Simulation summary

## Hf₀.₅Zr₀.₅O₂, tetragonal, S.G. P42/nmc, cation sites 6.25% Ba and 12.5% Nb, cell and ions relaxed to zero stress, single Hf₁₃Zr₁₃Nb₄Ba₂O₆₄ SQS cell
PBEsol results
remark: not checked against measurements; the tetragonal cell is distorted, and is tetragonal only on average; the cell is held, and may deform if free
mean electronic dielectric constant: 5.40

## α-cristobalite SiO2(101) with 4.9 single silanols per nm², loss peak (mostly the O-H stretch of weakly hydrogen-bonded OH bonded to Si) in the infrared difference spectrum (after less before, reacting groups only, field normal to the surface, 20 cm-1 line width) of the step O-HfBr3* + H2O → O-HfBr2(OH)* + HBr (earlier: HfBr4 binds at O-H and loses Br as HBr), 1.6 nm² cell
r2SCAN+rVV10 results
remark: not checked against measurements; the product may have lower forms
decrease in IR intensity per cell (single-line equivalent, matched by peak height): 91 km/mol